Simulation summary

tetragonal Ir2PdGa3 in P4/mmm, (101)-oriented surface, 14.0 Å film; HSE06; work function: 4.1 eV
cubic VMo3 in Fm-3m, (110)-oriented surface, 4.4 Å film; r2SCAN+SOC; work function: 4.5 eV
monoclinic NbPt4Pd2 in C2/m, (110)-oriented surface, 10.7 Å film; HSE12; work function: 5.1 eV
ScAs, (001)-oriented film, about 14 Å thick, with Ti for the outermost Sc; LDA; work function: 4.4 eV